Calculated properties

C<sub>28</sub>H<sub>28</sub>N<sub>2</sub>O<sub>4</sub> (space group #2)
functional: r²SCAN
r2SCAN gap without the coupling: 2.69 eV

C<sub>6</sub>H<sub>4</sub>KNO<sub>3</sub> (space group #14)
functional: r²SCAN
r2SCAN gap without the coupling: 1.93 eV

C<sub>12</sub>H<sub>22</sub>O<sub>4</sub> (space group #2)
functional: r²SCAN
r2SCAN gap without the coupling: 5.78 eV

K2ZnSn2Se6 (space group P4/ncc)
functional: r²SCAN
r2SCAN gap without the coupling: 1.89 eV
experimental value: K2ZnSn2Se6 (tetragonal): band gap = 1.71 eV

CaSeO3·6H2O (space group R3)
functional: r²SCAN
r2SCAN gap without the coupling: 5.65 eV

C<sub>14</sub>H<sub>14</sub>Br<sub>2</sub>N<sub>6</sub>O (space group #2)
functional: r²SCAN
r2SCAN gap without the coupling: 3.02 eV

Ca<sub>2</sub>BiF (space group #129)
functional: r²SCAN
r2SCAN gap without the coupling: 1.08 eV

K3Cu3Ta2S8 (space group C2/c)
functional: r²SCAN
r2SCAN gap without the coupling: 2.40 eV

PdO<sub>2</sub> (space group #164)
functional: r²SCAN
r2SCAN gap without the coupling: 1.17 eV

BaAuScTe3 (space group P21/m)
functional: r²SCAN
r2SCAN gap without the coupling: 0.33 eV

PbZnP2O7 (space group P21/c)
functional: r²SCAN
r2SCAN gap without the coupling: 4.92 eV

NaAgCdCl<sub>4</sub> (space group #74)
functional: r²SCAN
r2SCAN gap without the coupling: 2.99 eV

Ca<sub>2</sub>SnTe<sub>3</sub> (space group #71)
functional: r²SCAN
r2SCAN gap without the coupling: 1.33 eV

HgSnTeO6 (space group P-31c)
functional: r²SCAN
r2SCAN gap without the coupling: 1.08 eV

LiPaO3 (space group Pnma)
functional: r²SCAN
r2SCAN gap without the coupling: 3.13 eV

Al(C4O4)(OH)·3H2O (space group P-1)
functional: r²SCAN
r2SCAN gap without the coupling: 3.45 eV